| Formula | System | Theory | Remark | Result |
|---|---|---|---|---|
| clean m-HfO2(001) | etch step CCl4(g) → CCl3 (near the surface, with no covalent bond to it) + Cl (on 2 Hf), where the CCl3 is held as a cation (CCl4 breaking its C-Cl bond), periodic surface cell, 1.06 nm² in area | rev-vdW-DF2//r2SCAN+rVV10 | not checked against measurements; the product is barely a minimum; the surface is metastable, as it has a lower form | activation energy of the reverse reaction 0.00 eV |
| intact Zn–O bond near the amorphous HfO2/amorphous InGaZnO4 interface | 0.4 Å into the amorphous HfO2 from interface 1, total charge 0, reaction: Zn-O + H2 → Zn-H + H-O | HSE06 | one path at one site in one model; the products have a lower arrangement; not checked against measurements | reverse reaction barrier 0.43 eV |
| Si(100)-(2×1), with one H on each dimer atom | etch step (*Si)SiBr3 + HBr(g) → *SiH + SiBr4(g) (HBr breaking the last Si-Si back bond; once the site has reacted with 2 HBr), 1.18 nm² cell | HSE06-D3(BJ)//r2SCAN+rVV10 | r2SCAN+rVV10 missed its lab check on barriers; a lower path may exist; may include the relief of strain in an etched pit | reverse barrier height measured from the adsorbed product state 2.78 eV |
| an N dangling bond (backed by two Si) near the interface of Si2N2O on Si(001) | 0.9 Å into the amorphous Si2N2O from interface 1, total charge +1, reaction: N-H + H in a bond of the channel → bare N + H2 | HISS | one path at one site in one model; the atom ends bonded to another, not bare; a route with other bond changes is lower; an end point may not be fully relaxed; more than one step, with one saddle converged; not checked against measurements | reverse reaction barrier 1.25 eV |
| three-coordinated Si bonded to one Ge, one O and one Si near the interface of HfO2/SiO2 on Si0.75Ge0.25(001) biaxially strained to Si | 0.6 Å into the Si0.75Ge0.25 from interface 1, the upper (001) face of Si0.75Ge0.25 against SiO2, total charge 0, reaction: Si-H → bare Si + H on a nearby anion | RPBE | one path at one site in one model; the products have a lower arrangement; the same calculation in HSE06 missed its lab check | reverse reaction barrier 0.22 eV; energy of reaction (final minus initial state) 2.86 eV |
| GaN(10-10), with one OH on each top Ga and one H on each top N | etch step *Ga + *OH + HF(g) + HF(g) → *Ga-F + HF(g) + H2O(g) (HF turning OH into H2O, with a second HF as the proton's relay), 0.99 nm² cell | rev-vdW-DF2//r2SCAN+rVV10 | not checked against measurements; a higher saddle may lie on the way; the saddle covers only a later part of the step; the saddle covers only part of the step | reverse barrier height measured from the adsorbed product state 0.03 eV |
| (100)-oriented Si0.5Ge0.5 with a 2×1 surface whose dimer atoms each carry one H | etch step (*Ge)Si(OH)3 + H2O(g) → *GeH + Si(OH)4(g) (H2O breaking the last Si-Ge back bond; once the site has reacted with 2 H2O), at the Si atom initially coordinated to three O at 1.63, 1.64 and 1.64 Å and one Ge at 2.39 Å, breaking the 2.39 Å bond, 1.22 nm² supercell | r2SCAN+rVV10 | this method missed its lab check on barriers; may include the relief of strain in an etched pit; one random arrangement of the alloy | reverse barrier height measured from the adsorbed product state 1.96 eV |
| 2×1-reconstructed Ge(001), otherwise H-terminated | reaction BH3(g) → BH2* + H* (dissociative adsorption) at the two atoms of one dimer (bare Ge and bare Ge), slab model with a 2.56 nm² lateral cell | HSE06-D3(BJ)//r2SCAN+rVV10 | r2SCAN+rVV10 missed its lab check on barriers; other bonds change too | activation energy of the reverse reaction 0.31 eV |
| Si dangling bond (backed by two O and one Ge) near the interface of SiO2 on Ge(001) | 1.1 Å into the amorphous SiO2 from interface 2, total charge 0, reaction: Si• + H2O → Si-OH + H | r²SCAN | one path at one site in one model; the released atom ends up bonded, not free; more than one step, with one saddle converged; not checked against measurements | reverse reaction barrier 0.89 eV |
| O vacancy near the interface of orthorhombic Hf0.5Zr0.5O2(100) on amorphous SiO2 | 0.7 Å into the orthorhombic Hf0.5Zr0.5O2 from interface 1, total charge 0, reaction: the O vacancy + H2 → 2 H on its cations | r2SCAN+rVV10 | one path at one site in one model; the H2 is bound to the site; a doubtful saddle; no saddle lies above both ends; more than one step, with one saddle converged; not checked against measurements | reverse reaction barrier 1.99 eV |
| Si₂Ge≡Ge• centre near the SiO2/relaxed Si0.25Ge0.75(001) interface | 0.9 Å into the Si0.25Ge0.75 from interface 1, total charge 0, reaction: Ge-H → bare Ge + H in a nearby bond | RPBE | one path at one site in one model; the products have a lower arrangement; the same calculation in HSE06 missed its lab check | reverse reaction barrier 0.28 eV; energy of reaction (final minus initial state) 1.60 eV |
| an O vacancy near the interface of Al2O3 on As-terminated In0.5Ga0.5As(001) | 1.0 Å into the amorphous Al2O3 from interface 1, the upper As-terminated (001) face of In0.5Ga0.5As against Al2O3, total charge 0, reaction: the O vacancy + H2 → 2 H on its cations | RPBE | one path at one site in one model; the products have a lower arrangement; not checked against measurements | reverse reaction barrier 1.11 eV; energy of reaction (final minus initial state) -0.52 eV |
| amorphous SiO2 with 1.4 free OH per nm² | etch step (*O)SiF3 + HF(g) + H2O(g) → *OH + H2O(g) + SiF4(g) (HF breaking the last Si-O back bond, with H2O as the proton's relay; once the site has reacted with 2 HF), at the Si that starts bonded to F at 1.56, F at 1.57, F at 1.58 and O at 1.59 Å, whose 1.59 Å bond breaks, 1.45 nm² cell | RPBE//r2SCAN+rVV10 | r2SCAN+rVV10 missed its lab check on barriers; a higher saddle may lie on the way; one patch of a glass that a learned potential made; one site of one small amorphous model; the saddle covers only a later part of the step; the saddle covers only part of the step; the surface is metastable, as it has a lower form | reverse barrier height measured from the adsorbed product state 0.80 eV |
| •Si≡Si3 defect near the Al2O3/Si(001) interface | 0.5 Å into the Si from interface 2, the lower (001) face of Si against Al2O3, total charge 0, reaction: Si• + HF → Si-F + H | LC-ωPBE | one path at one site in one model; the released atom ends up bonded, not free; an end point may not be fully relaxed; more than one step, with one saddle converged; the path dips below its end; the products have a lower arrangement; not checked against measurements | reverse reaction barrier 0.91 eV |
| oxygen vacancy near the a-Al2O3/a-SiO2 interface | 1.2 Å into the amorphous Al2O3 from interface 1, total charge +2, reaction: H in the O vacancy + H on a nearby anion → the vacancy + H2 | HISS | one path at one site in one model; more than one step, with one saddle converged; not checked against measurements | reverse reaction barrier 0.53 eV |
| an O vacancy near the interface of amorphous SiO2 on amorphous InGaZnO4 | 1.3 Å into the amorphous InGaZnO4 from interface 1, total charge +1, reaction: H in the O vacancy → the vacancy + H on a nearby anion | r²SCAN | one path at one site in one model; the products have a lower arrangement; not checked against measurements | reverse reaction barrier 0.51 eV; energy of reaction (final minus initial state) 0.89 eV |
| oxygen vacancy (V_O) close to the interface of gallium-terminated GaAs(001) with Al2O3 | 0.1 Å into the amorphous Al2O3 from interface 1, the upper cation-terminated (001) face of GaAs against Al2O3, total charge +1, reaction: H in the O vacancy → the vacancy + H on a nearby anion | HSE06 | one path at one site in one model; the products have a lower arrangement; not checked against measurements | reverse reaction barrier 0.51 eV; energy of reaction (final minus initial state) 0.93 eV |
| a Si dangling bond (backed by two Si and one O) near the interface of HfSiO4 on Si(001) | 0.6 Å into the Si from interface 2, the lower (001) face of Si against HfSiO4, total charge 0, reaction: Si• + H2O → Si-OH + H | r2SCAN+rVV10 | one path at one site in one model; the bonds that change differ from those named; the released atom ends up bonded, not free; the products have a lower arrangement; not checked against measurements | reverse reaction barrier 0.70 eV |
| dangling bond on an In atom bonded to two P and one O, close to the interface of In-terminated InP(001) with Al2O3 | 0.4 Å into the InP from interface 2, the lower cation-terminated (001) face of InP against Al2O3, total charge 0, reaction: In-H → bare In + H in a nearby bond | HISS | one path at one site in one model; the bonds that change differ from those named; the products have a lower arrangement; not checked against measurements | reverse reaction barrier 0.85 eV; energy of reaction (final minus initial state) 0.47 eV |
| oxygen vacancy near the a-HfO2/a-InGa3Zn2O8 interface | 0.2 Å into the amorphous HfO2 from interface 1, total charge 0, reaction: the O vacancy + H2 → 2 H on its cations | HSE06 | one path at one site in one model; may include a change elsewhere in the stack; the products have a lower arrangement; not checked against measurements | reverse reaction barrier 0.91 eV |
| V_O defect in the interface region of SiO2 on Si(001) | 1.3 Å into the amorphous SiO2 from interface 1, total charge +1, reaction: Si-H-Si → Si-Si + H on a nearby anion | HSE06 | one path at one site in one model; the products have a lower arrangement; not checked against measurements | reverse reaction barrier 1.54 eV; energy of reaction (final minus initial state) 0.73 eV |
| adsorbate-free TiN(100) | etch step *Ti + *NH2 + HF(g) → *Ti-F + NH3(g) (HF turning NH2 into NH3; once the site has reacted with 2 HF), periodic surface cell, 1.16 nm² in area | rev-vdW-DF2//r2SCAN+rVV10 | not checked against measurements; a barrierless path may exist; a higher saddle may lie on the way; its electronic state is in doubt; the saddle covers only a later part of the step; the saddle covers only part of the step | Ea,rev (from the adsorbed products) 0.39 eV |
| an O vacancy near the interface of amorphous HfO2 on amorphous In3GaZn2O8 | 2.9 Å into the amorphous In3GaZn2O8 from interface 1, total charge +1, reaction: H in the O vacancy → the vacancy + H on a nearby anion | HISS | one path at one site in one model; the products have a lower arrangement; not checked against measurements | reverse reaction barrier 0.90 eV; energy of reaction (final minus initial state) 0.50 eV |
| H-covered GaN(0001), with one In atom in the nearest like top site that isn't bonded to the site | reaction H* + H* → H2(g) (recombinative desorption) at two neighbouring top atoms (Ga-H and Ga-H), 0.75 ML H coverage, 1.05 nm² surface cell | r2SCAN+rVV10 | this method missed its lab check on barriers; a state may be no true minimum | activation energy of the reverse reaction starting from the adsorbed products 0.35 eV |